initially bare Si0.5Ge0.5(100), with buckled dimers (p(2×2)), after adsorbing 13.1 Br per nm², removal of one surface atom as GeBr3(g), simulation cell with a 1.23 nm² cross-section parallel to the surface
functional: HSE06//r2SCAN+rVV10
remark: not checked against measurements; a rebuilt layer, which a real surface needn't reach; an upper bound; one random arrangement of the alloy
ΔE_rem (minimum over sites found, any ligands supplied by the surface): 1.25 eV

Cu(110) slab, initially bare, with O surface coverage of 8.4 atoms per square nanometre, removal of one surface atom as CuO(g), simulation cell with a 0.72 nm² cross-section parallel to the surface
functional: r2SCAN+rVV10
remark: not checked against measurements; a rebuilt layer, which a real surface needn't reach; an upper bound
ΔE_rem (minimum over sites found, any ligands supplied by the surface): 5.81 eV

Si(100)-(2×1), with one H on each dimer atom, after replacing 6.8 H per nm² by Cl, removal of one surface atom as SiCl4(g), 1.18 nm² cell
functional: RPBE//r2SCAN+rVV10
remark: not checked against measurements; an upper bound
ΔE_rem (minimum over sites found, any ligands supplied by the surface): 4.32 eV

hydroxylated monoclinic HfO2(-111), with 2.3 terminal OH and 2.3 bridging OH per nm², after replacing 3.1 OH per nm² by F, removal of one surface atom as HfF4(g), 1.31 nm² cell
functional: r2SCAN+rVV10
remark: not checked against measurements; an upper bound
ΔE_rem (minimum over sites found, any ligands supplied by the surface): 7.19 eV

bare NiAl(110) following nitrogen adsorption, 8.7 × 10¹⁴ cm⁻² N added, removal of one surface atom as Ni(g), simulation cell with a 0.92 nm² cross-section parallel to the surface
functional: r2SCAN+rVV10
remark: not checked against measurements; a rebuilt layer, which a real surface needn't reach; an upper bound; r2SCAN+rVV10's magnetism here may be an artefact; this coverage is unstable against its neighbours, or a lower structure was missed
ΔE_rem (minimum over sites found, any ligands supplied by the surface): 4.72 eV

Al(100) slab, initially bare, with Cl surface coverage of 9.4 atoms per square nanometre, removal of one surface atom as AlCl3(g), simulation cell with a 1.27 nm² cross-section parallel to the surface
functional: RPBE//r2SCAN+rVV10
remark: not checked against measurements; a rebuilt layer, which a real surface needn't reach; an upper bound
ΔE_rem (minimum over sites found, any ligands supplied by the surface): 0.04 eV

OH-terminated α-cristobalite SiO2(101) (4.9 single Si-OH per nm²) after uptake of 0.6 HCl per nm², removal of one surface atom as H2O(g), simulation cell with a 1.63 nm² cross-section parallel to the surface
functional: RPBE//r2SCAN+rVV10
remark: not checked against measurements; an upper bound
ΔE_rem (minimum over sites found, any ligands supplied by the surface): 0.35 eV

hydroxylated anatase TiO2(001), with 4.7 terminal OH per nm², after replacing 4.7 OH per nm² by F, removal of one surface atom as TiF4(g), 1.28 nm² cell
functional: r2SCAN+rVV10
remark: not checked against measurements; an upper bound
ΔE_rem (minimum over sites found, any ligands supplied by the surface): 6.27 eV

fluorinated monoclinic ZrO2(001), with 7.5 bridging F per nm², after adsorbing 0.9 HF per nm², removal of one surface atom as ZrF4(g), 1.07 nm² cell
functional: r2SCAN+rVV10
remark: not checked against measurements; an upper bound
ΔE_rem (minimum over sites found, any ligands supplied by the surface): 5.22 eV

rearranged form of amorphous Al2O3 with OH, after adsorbing 5.4 HCl per nm², removal of one surface atom as AlCl3(g), 1.11 nm² cell
functional: HSE06//r2SCAN+rVV10
remark: not checked against measurements; a rebuilt layer, which a real surface needn't reach; an upper bound; one patch of a glass that a learned potential made
ΔE_rem (minimum over sites found, any ligands supplied by the surface): 2.26 eV

rearranged form of bare β-Ga2O3(010), after adsorbing 7.3 HF per nm², removal of one surface atom as GaF3(g), 1.37 nm² cell
functional: rev-vdW-DF2//r2SCAN+rVV10
remark: not checked against measurements; a rebuilt layer, which a real surface needn't reach; an upper bound
ΔE_rem (minimum over sites found, any ligands supplied by the surface): 3.64 eV

Pt(111) slab, initially bare, with O surface coverage of 11.2 atoms per square nanometre, removal of one surface atom as PtO2(g), simulation cell with a 0.80 nm² cross-section parallel to the surface
functional: RPBE//r2SCAN+rVV10
remark: not checked against measurements; a rebuilt layer, which a real surface needn't reach; an upper bound
ΔE_rem (minimum over sites found, any ligands supplied by the surface): 1.10 eV

bare RuAl(110) following oxygen adsorption, 8.0 × 10¹⁴ cm⁻² O added, removal of one surface atom as Ru(g), simulation cell with a 1.00 nm² cross-section parallel to the surface
functional: rev-vdW-DF2//r2SCAN+rVV10
remark: not checked against measurements; a rebuilt layer, which a real surface needn't reach; an upper bound; r2SCAN+rVV10's magnetism here may be an artefact
ΔE_rem (minimum over sites found, any ligands supplied by the surface): 7.92 eV

2D MoS2 (one monolayer thick) after swapping 5.7 S atoms per square nanometre for Cl, removal of one surface atom as SCl2(g), simulation cell with a 1.40 nm² cross-section parallel to the surface
functional: RPBE//r2SCAN+rVV10
remark: not checked against measurements; a rebuilt layer, which a real surface needn't reach; an upper bound
ΔE_rem (minimum over sites found, any ligands supplied by the surface): 5.40 eV

GaN(0001), with NH2 on three in four of the top Ga atoms and NH3 on the rest, after replacing 8.6 NH2 per nm² by F, removal of one surface atom as GaF3(g), 1.05 nm² cell
functional: RPBE//r2SCAN+rVV10
remark: not checked against measurements; an upper bound; the polar slab has an unscreened field
ΔE_rem (minimum over sites found, any ligands supplied by the surface): 5.33 eV

Ir(111) slab, initially bare, with F surface coverage of 5.2 atoms per square nanometre, removal of one surface atom as IrF(g), simulation cell with a 0.76 nm² cross-section parallel to the surface
functional: rev-vdW-DF2//r2SCAN+rVV10
remark: not checked against measurements; an upper bound
ΔE_rem (minimum over sites found, any ligands supplied by the surface): 8.00 eV

initially bare TiN(100), after adsorbing 8.4 Br per nm², removal of one surface atom as TiBr(g), 0.71 nm² cell
functional: rev-vdW-DF2//r2SCAN+rVV10
remark: not checked against measurements; an upper bound
ΔE_rem (minimum over sites found, any ligands supplied by the surface): 7.27 eV

initially bare Ge(100), with buckled dimers (p(2×2)), after adsorbing 4.7 HBr per nm², removal of one surface atom as GeBr2(g), 1.28 nm² cell
functional: rev-vdW-DF2//r2SCAN+rVV10
remark: not checked against measurements; a rebuilt layer, which a real surface needn't reach; an upper bound
ΔE_rem (minimum over sites found, any ligands supplied by the surface): 1.86 eV